Computed values

compound & space group & theory & atomic volume [A^3/atom] \\
\hline
orthorhombic CdCu$_2$GeS$_2$Se$_2$ & Fmm2, no. 42 & DFT-PBEsol & 21 \\